Calculated properties

SnCoGe in F-43m, As substituting for Ge, 1 in 8 | DFT-PBEsol | density of states within about 0.4 eV of the Fermi level: 0.528 states/eV per atom
Ga6NP5 in C222, neutral P vacancy (site 2 of 3), 24-atom cell, from the pure elements | DFT (LDA) | formation energy: 2.88 eV